Computed values

crystal  case  functional  remark  result
slab model of the orthorhombic Pca21 ZrO2 (111) surface (free-standing, 5 cation layers)  polar axis c, with 2 × (F⁻ added on the positive face and O replaced by F on the negative face) per 46 Å² cell  r2SCAN+rVV10  the same calculation in HSE06 missed its lab check; the k-mesh can miss a band edge  ionization energy from the bulk VBM at the positive polar surface 6.63 eV; ionization energy from the bulk VBM at the negative polar surface 6.61 eV
slab model of the monoclinic HfO2 (110) surface (P21/c, free-standing, 8 cation layers)  with 1 × (O added as a peroxide) on each face per 38 Å² cell  r2SCAN+rVV10  not checked against measurements; the k-mesh can miss a band edge  VBM depth below the mean vacuum level of the two faces 6.37 eV; electron affinity averaged over both surfaces 2.27 eV; theoretical band-gap energy (counting any surface states) 4.09 eV
slab model of the orthorhombic Pca21 Hf0.5Zr0.5O2 (011) surface (free-standing, 12 cation layers)  polar axis c, Hf and Zr in alternate planes, with 1 × (OH⁻ added on the positive face and H⁺ added on the negative face) per 37 Å² cell  r2SCAN+rVV10  the same calculation in HSE06 missed its lab check; sensitive to the arrangement of H; the k-mesh can miss a band edge  ionization energy from the bulk VBM at the positive polar surface 7.46 eV; ionization energy from the bulk VBM at the negative polar surface 6.07 eV